First-principles data

At the r2SCAN level, an In atom (with a share of the trapped electrons; neighbours O at 2.13, 2.14 and 2.15 Å; nearest metal Zn at 2.65 Å; 4.02 Å from the defect) at interstitial H (charge -1; as a hydroxyl; nearest metals In at 2.5 Å, In at 2.6 Å, In at 2.6 Å, In at 2.8 Å and In at 2.9 Å) in amorphous In-Zn oxide (In:Zn = 5:1) (remark: such values missed their lab check, which had only other elements; a learned potential made the glass; it may ionize in a larger cell; metals trap two of the electrons, and in HSE06 such forms are almost never as stable as charge +1) shows a quadrupole coupling C_Q of ¹¹⁵In of -318 MHz and a field-gradient asymmetry η of 0.36.
At the HSE06 on r2SCAN geometries level, an In atom (bonded to 6 O; 2.75 Å from the defect) at interstitial H (charge +1; as a hydroxyl; nearest metals Zn at 2.4 Å, Zn at 2.5 Å, Zn at 2.5 Å, In at 2.8 Å and Zn at 2.9 Å) in amorphous indium zinc oxide with an atomic In:Zn ratio of 2:1 (remark: such values missed their lab check, which had only other elements; a learned potential made the glass; the sign means little, as η is near 1) shows a quadrupole coupling C_Q of ¹¹⁵In of -285 MHz.
At the LAK on r2SCAN geometries level, an In atom (bonded to 6 O; 2.70 Å from the defect) at interstitial H (charge +1; as a hydroxyl; nearest metals Ga at 2.4 Å, Zn at 2.6 Å, Zn at 2.7 Å, In at 2.7 Å and Ga at 3.0 Å) in amorphous oxide with a metal composition of In:Ga:Zn = 2:1:3 (remark: such values missed their lab check, which had only other elements; a learned potential made the glass) shows a quadrupole coupling C_Q of ¹¹⁵In of -189 MHz.
According to r2SCAN, an In atom (bonded to 6 O; 3.12 Å from the defect) at an O vacancy with one H 4.2 Å away (charge -1; as H on metal; the missing O was bonded to 2 In and 2 Zn; the metals nearest to the vacant site are In at 1.6 Å, Zn at 2.0 Å, Zn at 2.5 Å, In at 3.1 Å and Zn at 3.3 Å) in amorphous indium zinc oxide with an atomic In:Zn ratio of 1:2 (remark: such values missed their lab check, which had only other elements; a learned potential made the glass; it may ionize in a larger cell; metals trap two of the electrons, and in HSE06 such forms are almost never as stable as charge +1) has a quadrupole coupling C_Q of ¹¹⁵In of 168 MHz and a field-gradient asymmetry η of 0.49.
According to HSE06 on r2SCAN geometries, an In atom (bonded to 6 O; 3.86 Å from the defect) at an O vacancy with one H 2.5 Å away (charge -1; as H on metal; the missing O was bonded to 2 In, 1 Ga and 1 Zn; the metals nearest to the vacant site are In at 1.8 Å, In at 1.9 Å, In at 2.7 Å, In at 3.3 Å and Ga at 3.6 Å) in amorphous oxide with a metal composition of In:Ga:Zn = 5:1:3 (remark: such values missed their lab check, which had only other elements; a learned potential made the glass; it may ionize in a larger cell; metals trap two of the electrons, and in HSE06 such forms are almost never as stable as charge +1) has a quadrupole coupling C_Q of ¹¹⁵In of 233 MHz.
According to r2SCAN, an In atom (bonded to 5 O; 3.03 Å from the defect) at an O vacancy with one H 2.1 Å away (charge -1; as H on metal; the missing O was bonded to 3 In; the metals nearest to the vacant site are In at 1.6 Å, In at 1.8 Å, In at 2.1 Å, In at 3.6 Å and In at 3.8 Å) in In<sub>2</sub>O<sub>3</sub> in the amorphous state (remark: such values missed their lab check, which had only other elements; a learned potential made the glass; it may ionize in a larger cell; metals trap two of the electrons, and in HSE06 such forms are almost never as stable as charge +1) has a quadrupole coupling C_Q of ¹¹⁵In of -192 MHz and a field-gradient asymmetry η of 0.70.
According to r2SCAN, an In atom (bonded to 6 O; 3.03 Å from the defect) at interstitial H (charge -1; as H on metal; nearest metals Ga at 1.7 Å, In at 2.2 Å, Ga at 2.8 Å, Zn at 2.9 Å and In at 3.0 Å) in amorphous oxide with a metal composition of In:Ga:Zn = 2:3:1 (remark: such values missed their lab check, which had only other elements; a learned potential made the glass; usually not the lowest form at this charge; includes a lasting rearrangement of the glass) has a quadrupole coupling C_Q of ¹¹⁵In of 307 MHz and a field-gradient asymmetry η of 0.30.
According to LAK on r2SCAN geometries, an In atom (bonded to 5 O; 3.70 Å from the defect) at interstitial H (charge -1; as a hydroxyl; nearest metals Ga at 2.5 Å, In at 2.6 Å, In at 2.7 Å, Zn at 2.8 Å and In at 2.8 Å) in amorphous oxide with a metal composition of In:Ga:Zn = 3:1:1 (remark: such values missed their lab check, which had only other elements; a learned potential made the glass; it may ionize in a larger cell; metals trap two of the electrons, and in HSE06 such forms are almost never as stable as charge +1) has a quadrupole coupling C_Q of ¹¹⁵In of 216 MHz.
At the LAK on r2SCAN geometries level, an In atom (bonded to 5 O; 2.76 Å from the defect) at interstitial H (charge -1; as H on metal; nearest metals In at 1.8 Å, In at 2.8 Å, Zn at 2.9 Å, Ga at 3.2 Å and In at 3.2 Å) in amorphous oxide with a metal composition of In:Ga:Zn = 10:1:1 (remark: such values missed their lab check, which had only other elements; a learned potential made the glass; usually not the lowest form at this charge; includes a lasting rearrangement of the glass) shows a quadrupole coupling C_Q of ¹¹⁵In of 244 MHz.
According to LAK on r2SCAN geometries, an In atom (with a share of the trapped electrons; neighbours O at 2.06, 2.13, 2.25 and 2.27 Å; nearest metal Zn at 3.18 Å; 1.96 Å from the defect) at an O vacancy with one H 3.2 Å away (charge -1; as H on metal; the missing O was bonded to 1 In, 1 Ga and 1 Zn; the metals nearest to the vacant site are In at 1.7 Å, In at 2.0 Å, In at 2.3 Å, Zn at 2.3 Å and Zn at 3.7 Å) in amorphous oxide with a metal composition of In:Ga:Zn = 5:1:6 (remark: such values missed their lab check, which had only other elements; a learned potential made the glass; the structure isn't a minimum in HSE06; metals trap two of the electrons, and in HSE06 such forms are almost never as stable as charge +1) has a quadrupole coupling C_Q of ¹¹⁵In of 249 MHz and a field-gradient asymmetry η of 0.61.
According to HSE06 on r2SCAN geometries, an In atom (with a share of the trapped electrons; neighbours O at 2.06, 2.24 and 2.30 Å; nearest metal In at 2.91 Å; 1.34 Å from the defect) at an O vacancy (charge 0; the missing O was bonded to 2 In and 1 Ga; nearest metals In at 1.3 Å, In at 1.8 Å, Ga at 2.9 Å, Zn at 3.3 Å and Zn at 3.5 Å) in amorphous oxide with a metal composition of In:Ga:Zn = 1:3:2 (remark: such values missed their lab check, which had only other elements; a learned potential made the glass) has a quadrupole coupling C_Q of ¹¹⁵In of -434 MHz and a field-gradient asymmetry η of 0.29.
According to r2SCAN, an In atom (bonded to 5 O at 2.11 to 2.34 Å) in amorphous oxide with a metal composition of In:Ga:Zn = 1:2:1 (pristine, quenched model 6) (remark: such values missed their lab check, which had only other elements; a learned potential made the glass) has a quadrupole coupling C_Q of ¹¹⁵In of 198 MHz and a field-gradient asymmetry η of 0.81.
According to HSE06 on r2SCAN geometries, an In atom (bonded to 4 O and 1 H; to 5 O without the defect; 1.92 Å from the defect) at an O vacancy with one H 3.2 Å away (charge -1; as H on metal; the missing O was bonded to 3 In and 1 Ga; the metals nearest to the vacant site are Zn at 1.4 Å, In at 1.8 Å, In at 2.3 Å, Ga at 3.0 Å and Ga at 3.5 Å) in a-InGaZnO<sub>4</sub> (low density, 5.53 g/cc) (remark: such values missed their lab check, which had only other elements; a learned potential made the glass; metals trap two of the electrons, and in HSE06 such forms are almost never as stable as charge +1; includes a lasting rearrangement of the glass; the sign means little, as η is near 1) has a quadrupole coupling C_Q of ¹¹⁵In of 248 MHz.
According to HSE06 on r2SCAN geometries, an In atom (bonded to 4 O at 2.04 to 2.13 Å) in amorphous oxide with a metal composition of In:Ga:Zn = 3:2:1 (pristine, quenched model 5) (remark: such values missed their lab check, which had only other elements; a learned potential made the glass) has a quadrupole coupling C_Q of ¹¹⁵In of 277 MHz.
According to HSE06 on r2SCAN geometries, an In atom (bonded to 5 O and 1 H; to 6 O without the defect; 1.99 Å from the defect) at an O vacancy holding one H (charge +1; as H on metal; the missing O was bonded to 3 In and 1 Ga; nearest metals In at 2.5 Å, In at 2.5 Å, In at 2.7 Å, Ga at 2.7 Å and In at 3.0 Å) in amorphous indium gallium oxide with an atomic In:Ga ratio of 1:1 (remark: such values missed their lab check, which had only other elements; a learned potential made the glass; includes a lasting rearrangement of the glass) has a quadrupole coupling C_Q of ¹¹⁵In of -217 MHz.
According to LAK on r2SCAN geometries, an In atom (bonded to 5 O; 2.66 Å from the defect) at an O vacancy with one H 4.4 Å away (charge +1; as H on metal; the missing O was bonded to 1 In and 2 Ga; the metals nearest to the vacant site are Ga at 2.1 Å, Ga at 2.5 Å, In at 2.7 Å, In at 3.1 Å and Ga at 3.2 Å) in amorphous In-Ga oxide (In:Ga = 2:1) (remark: such values missed their lab check, which had only other elements; a learned potential made the glass) has a quadrupole coupling C_Q of ¹¹⁵In of 187 MHz.
At the r2SCAN level, an In atom (bonded to 6 O; 3.92 Å from the defect) at an O vacancy holding one H (charge +1; as H on metal; the missing O was bonded to 2 In, 1 Ga and 1 Zn; nearest metals Ga at 1.9 Å, In at 2.3 Å, Zn at 2.5 Å, In at 2.7 Å and In at 3.9 Å) in amorphous In-Ga-Zn oxide (In:Ga:Zn = 4:1:1) (remark: such values missed their lab check, which had only other elements; a learned potential made the glass) shows a quadrupole coupling C_Q of ¹¹⁵In of -84 MHz and a field-gradient asymmetry η of 0.83.
According to LAK on r2SCAN geometries, an In atom (bonded to 6 O; 2.66 Å from the defect) at interstitial H (charge -1; as a hydroxyl; nearest metals In at 2.6 Å, In at 2.6 Å, In at 2.7 Å, In at 2.7 Å and In at 3.1 Å) in amorphous In-Ga oxide (In:Ga = 3:1) (remark: such values missed their lab check, which had only other elements; a learned potential made the glass; metals trap two of the electrons, and in HSE06 such forms are almost never as stable as charge +1; includes a lasting rearrangement of the glass) has a quadrupole coupling C_Q of ¹¹⁵In of 153 MHz.
According to LAK on r2SCAN geometries, an In atom (bonded to 6 O; 3.69 Å from the defect) at interstitial H (charge -1; as H on metal; nearest metals Zn at 1.6 Å, Zn at 1.7 Å, Zn at 2.0 Å, Zn at 2.6 Å and Zn at 3.4 Å) in amorphous indium zinc oxide with an atomic In:Zn ratio of 1:3 (remark: such values missed their lab check, which had only other elements; a learned potential made the glass; usually not the lowest form at this charge) has a quadrupole coupling C_Q of ¹¹⁵In of -226 MHz.
According to r2SCAN, an In atom (bonded to 6 O; to 7 O without the defect; 2.25 Å from the defect) at an O vacancy holding one H (charge +1; as H on metal; the missing O was bonded to 3 In and 1 Zn; nearest metals In at 2.0 Å, Zn at 2.0 Å, In at 2.3 Å, In at 2.4 Å and Ga at 3.2 Å) in amorphous In-Ga-Zn oxide (In:Ga:Zn = 2:1:1) (remark: such values missed their lab check, which had only other elements; a learned potential made the glass) has a quadrupole coupling C_Q of ¹¹⁵In of 211 MHz and a field-gradient asymmetry η of 0.80.
At the HSE06 on r2SCAN geometries level, an In atom (neighbours O at 2.07, 2.11, 2.17 and 2.22 Å; H at 1.88 Å; nearest metal Zn at 3.01 Å; 1.88 Å from the defect) at interstitial H (charge -1; as H on metal; nearest metals In at 1.9 Å, Zn at 2.0 Å, In at 2.2 Å, In at 3.0 Å and In at 3.4 Å) in amorphous In-Zn oxide (In:Zn = 1:1) (remark: such values missed their lab check, which had only other elements; a learned potential made the glass; usually not the lowest form at this charge; includes a lasting rearrangement of the glass) shows a quadrupole coupling C_Q of ¹¹⁵In of 256 MHz and a field-gradient asymmetry η of 0.45.
According to HSE06 on r2SCAN geometries, an In atom (bonded to 6 O; 3.58 Å from the defect) at interstitial H (charge -1; as H on metal; nearest metals Zn at 1.7 Å, Ga at 2.0 Å, Zn at 2.0 Å, Ga at 3.1 Å and Zn at 3.2 Å) in amorphous oxide with a metal composition of In:Ga:Zn = 2:1:2 (remark: such values missed their lab check, which had only other elements; a learned potential made the glass; usually not the lowest form at this charge) has a quadrupole coupling C_Q of ¹¹⁵In of -287 MHz.
At the LAK on r2SCAN geometries level, an In atom (bonded to 6 O; 4.00 Å from the defect) at an O vacancy holding two H (charge +2; as one H on metal and a hydroxyl; the missing O was bonded to 2 Ga and 1 Zn; nearest metals Ga at 1.8 Å, Ga at 1.9 Å, Zn at 2.6 Å, Ga at 2.9 Å and Ga at 3.7 Å) in amorphous oxide with a metal composition of In:Ga:Zn = 1:4:1 (remark: such values missed their lab check, which had only other elements; a learned potential made the glass) shows a quadrupole coupling C_Q of ¹¹⁵In of -248 MHz.
According to HSE06 on r2SCAN geometries, an In atom (bonded to 6 O at 2.10 to 2.36 Å) in amorphous oxide with a metal composition of In:Ga:Zn = 1:3:6 (pristine, quenched model 8) (remark: such values missed their lab check, which had only other elements; a learned potential made the glass; the sign means little, as η is near 1) has a quadrupole coupling C_Q of ¹¹⁵In of -200 MHz.